θ-Al2O3, Mg-Si pair (Mg_Al–Si_Al), charge +1, spin 1/2, on the Al site with 4 O at a mean 1.77 Å and the Al site with 6 O at a mean 1.93 Å, about C1 symmetry, nucleus: O with 3 Al at 1.77 to 1.90 Å, 3.09 Å from the atom with the most spin; HSE (remark: HSE06, which gave the structure, may spread the hole too far); ¹⁷O A-tensor eigenvalue of smallest magnitude: 0.95 MHz; ¹⁷O principal hyperfine coupling constant (middle by magnitude): 1.02 MHz; oxygen-17 hyperfine interaction tensor eigenvalue farthest from zero: -11.6 MHz; core-polarisation term of the isotropic ¹⁷O HFCC: 3.29 MHz
anatase TiO2, Ni replacing Ti, charge +2, spin 1, about C2 symmetry, nucleus: O with 1 Ni at 1.84 Å and 2 Ti at 2.16 to 2.37 Å, with the most spin, mean of 2 alike; HSE (remark: a lower, rearranged state exists); ¹⁷O A-tensor eigenvalue of smallest magnitude: 30.3 MHz; ¹⁷O principal hyperfine coupling constant (middle by magnitude): 40.8 MHz; oxygen-17 hyperfine interaction tensor eigenvalue farthest from zero: -163 MHz; core-polarisation term of the isotropic ¹⁷O HFCC: 60.6 MHz
tetragonal SrTiO3 (I4/mcm), Mn replacing Ti, charge 0, spin 3/2, about C1 symmetry, nucleus: O with 1 Mn at 1.88 Å, 1 Ti at 2.04 Å and 3 Sr at 2.65 to 2.78 Å, 1.88 Å from the atom with the most spin; HSE (remark: some of the distortion may be the host's own; its structure isn't quite that of the measured centre); ¹⁷O A-tensor eigenvalue of smallest magnitude: -3.59 MHz; ¹⁷O principal hyperfine coupling constant (middle by magnitude): -3.80 MHz; oxygen-17 hyperfine interaction tensor eigenvalue farthest from zero: 8.17 MHz; core-polarisation term of the isotropic ¹⁷O HFCC: 0.49 MHz
MgO, Ti-vacancy pair (Ti_Mg–v_O), charge -1, spin 3/2, about C4v symmetry, nucleus: O with 6 Mg at 2.06 to 2.15 Å, 3.57 Å from the atom with the most spin, mean of 4 alike; HSE; ¹⁷O A-tensor eigenvalue of smallest magnitude: -6.43 MHz; ¹⁷O principal hyperfine coupling constant (middle by magnitude): -6.51 MHz; oxygen-17 hyperfine interaction tensor eigenvalue farthest from zero: -9.55 MHz; core-polarisation term of the isotropic ¹⁷O HFCC: 0.55 MHz
rutile GeO2, Mn replacing Ge, charge -1, spin 2, about D2h symmetry, nucleus: O with 2 Ge at 1.85 to 1.87 Å and 1 Mn at 1.92 Å, 1.92 Å from the atom with the most spin, mean of 4 alike; HSE; ¹⁷O A-tensor eigenvalue of smallest magnitude: -0.64 MHz; ¹⁷O principal hyperfine coupling constant (middle by magnitude): 0.70 MHz; oxygen-17 hyperfine interaction tensor eigenvalue farthest from zero: -3.47 MHz; core-polarisation term of the isotropic ¹⁷O HFCC: -0.01 MHz
monoclinic HfO2, C-In pair (C_O–In_Hf), charge 0, spin 1/2, on the O site with 3 Hf at a mean 2.08 Å, about C1 symmetry, nucleus: O with 1 C at 1.45 Å and 2 Hf at 2.13 to 2.15 Å, 1.45 Å from the atom with the most spin; HSE; ¹⁷O A-tensor eigenvalue of smallest magnitude: 3.15 MHz; ¹⁷O principal hyperfine coupling constant (middle by magnitude): 5.48 MHz; oxygen-17 hyperfine interaction tensor eigenvalue farthest from zero: -30.9 MHz; core-polarisation term of the isotropic ¹⁷O HFCC: 7.89 MHz
hexagonal La2O3, Y-Zr pair (Y_La–Zr_La), charge 0, spin 1/2, about Cs symmetry, nucleus: O with 1 Zr at 2.12 Å, 1 Y at 2.25 Å and 2 La at 2.43 Å, 2.12 Å from the atom with the most spin; HSE (remark: this charge is never the stable one); ¹⁷O A-tensor eigenvalue of smallest magnitude: 0.53 MHz; ¹⁷O principal hyperfine coupling constant (middle by magnitude): 0.62 MHz; oxygen-17 hyperfine interaction tensor eigenvalue farthest from zero: -13.0 MHz; core-polarisation term of the isotropic ¹⁷O HFCC: 3.21 MHz
monoclinic ZrO2 (P21/c), Ti on Zr's site next to Y on Zr's site, charge 0, spin 1/2, about C1 symmetry, nucleus: O with 3 Zr at 2.06 to 2.15 Å, 2.7 Å from the atom with the most spin; HSE (remark: a lower, rearranged state exists); ¹⁷O A-tensor eigenvalue of smallest magnitude: 0.03 MHz; ¹⁷O principal hyperfine coupling constant (middle by magnitude): -0.15 MHz; oxygen-17 hyperfine interaction tensor eigenvalue farthest from zero: -15.1 MHz; core-polarisation term of the isotropic ¹⁷O HFCC: 4.01 MHz